{"formula": "bare InP(001)(2×4) mixed-dimer surface", "case": "reaction SiH4(g) → SiH3* + H* (dissociative adsorption; SiH3 goes to the P atom and H to the In atom) at the two atoms of one dimer (bare In and bare P), 2.77 nm² surface cell", "xc": "r2SCAN+rVV10", "transition-state interatomic distance of the Si–P bond made in the reaction [Å]": 2.52, "transition-state interatomic distance of the H–In bond made in the reaction [Å]": 1.93, "TS bond length of the Si–H bond that is cleaved [Å]": 1.70, "lower bound on the TS imaginary frequency [1/cm]": 342}